Within r²SCAN+rVV10, SSe2SnY4 (space group #74) is found to have a CIELAB lightness L* of 64, an a* of 1, a colour coordinate b* of -2 and a metric chroma C*ab of 2. Within r²SCAN+rVV10, Ag2AsBiTe4 (space group #10) is found to have a CIELAB lightness L* of 90, an a* of -1, a colour coordinate b* of -2 and a metric chroma C*ab of 2. Within r²SCAN, CaGa2Si2Sr (space group #194) is found to have a CIELAB lightness L* of 69, an a* of -7, a colour coordinate b* of -6 and a metric chroma C*ab of 9. GaLaPt (space group #62) was studied in r²SCAN, where its CIELAB lightness L* equals 74, its a* equals 3, its colour coordinate b* equals 2 and its metric chroma C*ab equals 3. AuPd3Zn8 (space group #12) was studied in r²SCAN, where its CIELAB lightness L* equals 81, its a* equals 2, its colour coordinate b* equals 10 and its metric chroma C*ab equals 10. La7Co2Sn3 (space group Cmmm) was studied in r²SCAN, where its CIELAB lightness L* equals 77, its a* equals 1, its colour coordinate b* equals 2 and its metric chroma C*ab equals 2. PdPtTi6 (space group #200) was studied in r²SCAN, where its CIELAB lightness L* equals 83, its a* equals -2, its colour coordinate b* equals 13 and its metric chroma C*ab equals 13. Within r²SCAN, CaMgSi2 (space group #62) is found to have a CIELAB lightness L* of 70, an a* of 1, a colour coordinate b* of -5 and a metric chroma C*ab of 5. Pd2SnSr (space group #166) was studied in r²SCAN, where its CIELAB lightness L* equals 75, its a* equals -1, its colour coordinate b* equals 10 and its metric chroma C*ab equals 10. Ge2IrMg2 (space group #12) was studied in r²SCAN, where its CIELAB lightness L* equals 75, its a* equals 4, its colour coordinate b* equals 3 and its metric chroma C*ab equals 5. Within r²SCAN, RbAlSi (space group P4/nmm) is found to have a CIELAB lightness L* of 69, an a* of 2, a colour coordinate b* of -9 and a metric chroma C*ab of 9. AgGa6Sn (space group #2) was studied in r²SCAN, where its CIELAB lightness L* equals 92, its a* equals -1, its colour coordinate b* equals -1 and its metric chroma C*ab equals 1. Within r²SCAN, SSbY (space group #139) is found to have a CIELAB lightness L* of 67, an a* of 3, a colour coordinate b* of -4 and a metric chroma C*ab of 5. Within r²SCAN, AgGe2MgSr (space group #119) is found to have a CIELAB lightness L* of 72, an a* of -2, a colour coordinate b* of -1 and a metric chroma C*ab of 2. Ni8Ru (space group #139) was studied in r²SCAN, where its CIELAB lightness L* equals 86, its a* equals 1, its colour coordinate b* equals 1 and its metric chroma C*ab equals 1. Within r²SCAN, Ti2RhIr5 (space group Amm2) is found to have a CIELAB lightness L* of 82, an a* of 0.00, a colour coordinate b* of -4 and a metric chroma C*ab of 4.